Compound	Space group	System	Theory	Remark	Result
GeH4 adsorbed on fluorinated monoclinic HfO2(001), with 7.6 bridging F per nm²	-	coverage 0.95 per nm², intact	ωB97M-V//r2SCAN+rVV10	not checked against measurements; one of several forms of this termination; the surface is metastable, as it has a lower form	adsorbate binding energy E_b (more negative = stronger binding) -0.46 eV
homogeneous gas reaction in which WO2Cl2 and Al(CH3)3 swap ligands to yield WO2(CH3)Cl and Al(CH3)2Cl	-	-	collision theory for hard spheres 5 Å across	not checked against measurements; no saddle was found, and the real rate may be far lower; one step's saddle wasn't found in DFT	log10 of the upper-bound bimolecular rate constant in cm³/(molecule·s) at 100 °C (high-pressure limit) -9.5; log10 of the upper-bound bimolecular rate constant in cm³/(molecule·s) at 200 °C (high-pressure limit) -9.5; log10 of the upper-bound bimolecular rate constant in cm³/(molecule·s) at 300 °C (high-pressure limit) -9.4; log10 of the upper-bound bimolecular rate constant in cm³/(molecule·s) at 400 °C (high-pressure limit) -9.4
oxygen vacancy with incorporated hydrogen near the interface of amorphous SiO2 on amorphous InGaZnO4, model 2	-	3.2 Å from interface 1 on the amorphous InGaZnO4 side	DFT-HSE06	one site in one model; includes a wider rearrangement of the stack; not checked against measurements	binding energy of H relative to a free H atom (positive if bound), charge state +1 before and after binding 4.05 eV
the aqueous reaction H2O + [BF(OH)2(OSiH3)]⁻ → [BF(OH)3]⁻ + SiH3(OH)	-	undissociated molecules at 1 mol/L in pure water, no explicit solvent	PBE0-D3(BJ)/SMD//B3LYP-D4	checked against only a few measurements	change in Gibbs energy on reaction at 25 °C 5.8 kJ/mol
polar orthorhombic (Pca21) HfO2 with Al on 6.25% of the cation sites and compensating vacancies on 1.56% of the O sites	-	(001) film at -2% biaxial strain, one quasi-random Hf30Al2O63 cell, uniform polarization reversal through the tetragonal structure	DFT (LDA)	the same calculation in r2SCAN+rVV10 missed its lab check; real films switch at far lower fields	forward-switching intrinsic E_c, from the steepest gradient of the energy–polarization path 10.7 MV/cm; homogeneous-switching coercive field from the path's steepest slope, backward 9.1 MV/cm
gaseous SiMe2(NMe2)2	-	name: bis(dimethylamino)dimethylsilane	ωB97M-V//ωB97X-D3(BJ)	-	N 2p character of the vertically ionized orbital 68 %; H 1s character of the vertically ionized orbital 17 %; C 2p character of the vertically ionized orbital 10 %; r.m.s. radius of the orbital that loses an electron on vertical ionisation 1.8 angstrom
intermediate of the gas-phase reaction WCl5 + Si(OCH3)(OSiH3)3 → W(OSi(OSiH3)3)Cl4 + CH3Cl	-	doublet, whose only reacting bonds are the old W-Cl and the new W-O; second reactant: a molecular model of a methoxy group; surface modeled: silica	ωB97X-D3(BJ)	-	W-Cl internuclear distance for the bond broken in going from reactants to products 2.28 angstrom; Mayer bond order of the W–Cl bond broken in the reaction 1.13; C-O internuclear distance for the bond broken in going from reactants to products 3.17 angstrom; Mayer bond order of the C–O bond broken in the reaction 0.00; r(W–O) for the bond made in the reaction 1.81 angstrom; tungsten-oxygen bond order from Mayer analysis for the bond that the reaction forms 1.27
reaction AlH(Cp)* → Al(Cp)* + H* on Al/Ir-terminated IrAl(110)	-	-	r2SCAN+rVV10//rev-vdW-DF2	the same calculation in rev-vdW-DF2 missed its lab check; DFT didn't follow the whole path	activation energy (E_a) relative to the adsorbed reactant state 0.67 eV
HfCl4(ads) on bare α-phase MoO3(010)	-	molecular adsorption, coverage 0.77 nm⁻²	r2SCAN+rVV10	-	surface deformation energy 0.08 eV; adsorbate preparation energy 0.22 eV; adsorbate-surface interaction energy E_int at the adsorbed geometry -0.92 eV; adsorption energy contribution from nonlocal vdW correlation -0.39 eV; ΔZPE_ads 0.02 eV; largest harmonic wavenumber of the adsorbed species 384 cm^-1
HfZrO4	P-1	Si on Hf's site, an ordered alloy	r2SCAN with HSE06 band edges	the carriers may be the host's own; a charge may not be stable; a further charge may be stable	highest stable charge state 4 e
V_O+2H complex in a-InGaZnO (In:Ga:Zn = 2:3:1)	-	-	HSE06 (relaxed in HSE06)	a learned potential made the glass; not checked against measurements	standard deviation across sites of the minimum single-step activation energy for 2 M–H → M–H + OH (M = metal, q = 0) 0.59 eV
the second transition state in the aqueous cleavage of the Si-O bond of SiF3-OSi(OH)3 (a cluster model of SiO2) by water (helped by NH3)	-	3 further explicit waters, etchant at 1 mol/L, associative path; at this point: 2 H transfers	B3LYP-D4/C-PCM	-	interatomic distance r(Si-O) for the bond to the departing group 1.635 angstrom; unsigned wavenumber of the imaginary mode 789 cm^-1
gaseous IrH(CO)	-	name: carbonylhydridoiridium	ωB97M-V without VV10//ωB97X-D3(BJ)	-	permanent dipole moment 3.16 D
gas-phase dissociative electron attachment e⁻ + PtMe(cod) → Pt(cod) + CH3⁻	-	cod: 1,5-cyclooctadiene	PBE0-D3(BJ)//ωB97X-D3(BJ)	not checked against measurements	thermochemical onset at 0 K 2.78 eV
amorphous multicomponent oxide with In, Ga and Zn cations in a mole ratio of 4:2:3	-	O atom (bonded to 2 In and 1 Ga at 1.83 to 2.14 Å), pristine, quenched model 2	LAK on r2SCAN geometries	such values missed their lab check; a learned potential made the glass	NQCC C_Q for ¹⁷O 5.85 MHz
P21/c monoclinic phase of ZrO2 with Sr dopants at 6.25% of cation sites and charge-neutralizing O vacancies at 3.12% of sites	-	fully relaxed, single Zr30Sr2O62 SQS	r2SCAN+rVV10	-	Bader charge of Sr (average) 1.59 e; Bader charge of Zr (average) 2.67 e; Bader charge of O (average) -1.35 e
gaseous (1,5-cyclooctadiene)dimethylplatinum (PtMe2(cod))	-	Pt atom (bonded to 6 C), molecule in vacuo	r2SCAN+rVV10	-	smallest bonded Pt–C distance 2.06 angstrom; Pt-C bond length (max) 2.23 angstrom
low-density amorphous InGaZnO4 (4.75 g/cm³)	-	O atom (bonded to 3 Ga; to 3 Ga and 1 Zn without the defect; 3.75 Å from the defect) at interstitial H (charge -1; as H on metal; nearest metals In at 1.9 Å, In at 1.9 Å, Ga at 3.2 Å, Ga at 3.2 Å and Zn at 3.3 Å)	DFT-r2SCAN	such values missed their lab check; a learned potential made the glass; usually not the lowest form at this charge; includes a lasting rearrangement of the glass	NQCC C_Q for ¹⁷O 5.37 MHz; asymmetry parameter η of the electric field gradient tensor 0.37
the gas-phase reaction SnCl3(OtBu) → SnCl3 + OtBu	-	-	CCSD(T)//PBE0-D3(BJ)	not checked against measurements	bond dissociation enthalpy (BDE) at 298 K 324.9 kJ/mol
α-quartz SiO2	-	nitrogen interstitial (N_i), charge 0, spin 1/2, about C1 symmetry, nucleus: Si with 3 O at 1.60 to 1.61 Å and 1 N at 1.74 Å, 2.41 Å from the atom with the most spin	r2SCAN on HSE06 geometries	-	spin-up minus spin-down electron count in the atom's Voronoi cell 0.011 electrons
wurtzite-structure AlN containing 16.7 at.% zinc and 16.7 at.% silicon relative to total cations	-	film orientation (0001), +2% biaxial strain, Al32Zn8Si8N48 simulation cell, one quasi-random structure	r2SCAN+rVV10	this method missed its lab check	ε∞ (E ⊥ c) 4.53; high-frequency dielectric constant parallel to the c axis 4.66
reaction Si(OH)3-OTi(OH)3 + HF2⁻ (aqueous Si–O cleavage, Ti silicate cluster model)	-	3 additional explicit water molecules, 1 M etchant, associative mechanism	r2SCAN-D4/SMD//B3LYP-D4	this method missed its lab check; includes the metal's uptake of water; the metal may hold too few waters; forms with a further bridge, which can be much lower, were left out	ΔG(separated reactants → reactant complex) at 25 °C -17.7 kJ/mol; relative Gibbs energy of TS1 (Si-F bond forming and H transfer, 25 °C, separated reactants taken as zero) 31.0 kJ/mol; free energy of the adduct intermediate relative to the isolated reactants at 25 °C 8.4 kJ/mol; Gibbs energy at 25 °C of the second transition state, where the silicon–oxygen bond breaks, referenced to infinitely separated reactants 26.9 kJ/mol; Gibbs free energy of the product complex relative to the separated reactants at 25 °C -9.0 kJ/mol
monoclinic β-Ga2O3 (C2/m) with 5.56% of the O atoms replaced by H (3.2×10²¹ cm⁻³)	-	periodic supercell, dopant charge state q = 0, site next to 3 Ga (1 on tetrahedral sites), undoped r2SCAN cell parameters, site point group m, SOC not included	LAK on r2SCAN geometries	not checked against measurements; another form is close in energy, and other methods may prefer it; its carriers are neither clearly free nor bound	rms electron–impurity matrix element times supercell volume at momentum transfer 0.87 Å⁻¹, 1.74 eV from the band edge 150 eV Å³
a Ga vacancy near the interface of Al2O3 on GaN(0001)	-	4.2 Å into the GaN from interface 2, the N face, (000-1), of GaN against Al2O3, at a site bonded to 4 N	TASK	one site in one model; the defect moves or rebonds away from this site; includes a wider rearrangement of the stack; not converged with the cell's size; the same calculation in HSE06 missed its lab check	thermodynamic charge transition level ε(+3/0) referenced to the GaN valence band maximum 0.33 eV